DFT results

r²SCAN+rVV10//rev-vdW-DF2 run on reaction Ru(acac)2(CO)2* + O* → Ru(acac)(CO)2* + CH3C(O)2CHC(CH3)O* on Ru(0001), acac: acetylacetonate (remark: the same calculation in rev-vdW-DF2 missed its lab check; only an estimate, as no saddle converged) finished: activation barrier from reactants adsorbed at infinite separation = 1.24 eV
optB88-vdW//rev-vdW-DF2 run on reaction Rh(acac)(CO)2* + O* → Rh(CH3C(O)CHC(CH2)O)(CO)2* + OH* on Rh(211), acac: acetylacetonate (remark: the same calculation in rev-vdW-DF2 missed its lab check) finished: activation barrier from reactants adsorbed at infinite separation = 1.42 eV
rev-vdW-DF2 run on MoO2I2* + Zn* → MoO2I* + ZnI* on Mo(110) (remark: this method missed its lab check; the barrier may be too low, as DFT didn't follow the whole path) finished: activation barrier from reactants adsorbed at infinite separation = 1.14 eV
optB88-vdW//rev-vdW-DF2 run on reaction Ir(acac)(CO)2* + O* → Ir(CO)2* + CH3C(O)2CHC(CH3)O* on Ir(211), acac: acetylacetonate (remark: the same calculation in rev-vdW-DF2 missed its lab check; the saddle is only one stage's, and another may be higher; DFT didn't follow the whole path; the saddle is mainly another motion than the bond's breaking) finished: activation barrier from reactants adsorbed at infinite separation = 2.37 eV
RPBE//rev-vdW-DF2 run on reaction TiCpCl2* + AlH3Cl* → TiHCpCl2* + AlH2Cl* on Al-terminated Al3Ti(110) (remark: only an estimate, as no saddle converged) finished: activation barrier from reactants adsorbed at infinite separation = 0.47 eV
r²SCAN+rVV10//rev-vdW-DF2 run on reaction Mo((CH3)3CNH)(NH2)* + H* → Mo(NH2)* + (CH3)3CNH2* on Mo/N-terminated β-Mo2N(001) (remark: the same calculation in rev-vdW-DF2 missed its lab check; the program warned about an electronic state; only an estimate, as no saddle converged) finished: activation barrier from reactants adsorbed at infinite separation = 1.77 eV
optB88-vdW//rev-vdW-DF2 run on reaction of adsorbed MoI2 with adsorbed H to give adsorbed MoI and HI on the Si-terminated hexagonal MoSi2(10-11) surface (remark: the same calculation in rev-vdW-DF2 missed its lab check; the saddle is only one stage's, and another may be higher; DFT didn't follow the whole path) finished: activation barrier from reactants adsorbed at infinite separation = 1.48 eV
RPBE//rev-vdW-DF2 run on the reaction MoH* + H* → Mo* + H2* on Si-terminated Mo3Si(110) (remark: the saddle is only one stage's, and another may be higher; DFT didn't follow the whole path) finished: activation barrier from reactants adsorbed at infinite separation = 0.74 eV